ordered Cd0.5Zn0.5Te (P-4m2, No. 115), -2% biaxial strain in the (001) plane by DFT-PBE (remark: without LO-TO splitting) => highest Γ-point phonon frequency 169 cm-1
LaLi2In (Fm-3m, No. 225), at 0.5 GPa by DFT-PBEsol (remark: without LO-TO splitting) => highest Γ-point phonon frequency 323 cm-1
In2NP (P-4m2, No. 115) by DFT (LDA) (remark: without LO-TO splitting) => highest Γ-point phonon frequency 443 cm-1
In3Ga3P2As4 (Pm) by MACE-MPA-0 (machine-learned potential) (remark: without LO-TO splitting) => highest Γ-point phonon frequency 328 cm-1